DFT results

HSE06 on r2SCAN geometries run on amorphous-phase InGaZnO₄, In atom (bonded to 6 O; 3.95 Å from the defect) at an O vacancy (charge +2; the missing O was bonded to 1 In, 1 Ga and 1 Zn; nearest metals In at 2.1 Å, Zn at 2.2 Å, Ga at 2.4 Å, Zn at 2.9 Å and Zn at 3.0 Å) (remark: such values missed their lab check, which had only other elements; a learned potential made the glass) finished: C_Q(¹¹⁵In) = 332 MHz